Simulation summary

Formula; Symmetry; Theory; Remark; Result
Zr4MoC5; R-3m; r2SCAN meta-GGA; metallic, and in good metals electrons carry most of the heat; "bulk over shear modulus 1.41; longitudinal sound speed 8.40 km/s; transverse sound speed 5.07 km/s; mean sound speed 5.61 km/s; Debye temperature 721 K; minimum lattice thermal conductivity 1.9 W/(m K)"
rock-salt EuO; -; r2SCAN meta-GGA; -; "permittivity at 633 nm (ε1) 0.49; permittivity at 633 nm (ε2) 5.5"